Simulation summary

Formula & Symmetry & Functional & Shear modulus [GPa] & Young modulus [GPa] \\
\hline
Ni₂HTeO₆ & P1 & r²SCAN & 33 & 85 \\
Er5Si3 & P63/mcm & r²SCAN & 62 & 148 \\
Ca4Ni3C4N & C2/m & r²SCAN & 37 & 98 \\
VIn₃₁Sn₁₆Se₁₆ & P2 & r²SCAN+rVV10 & 17 & 44 \\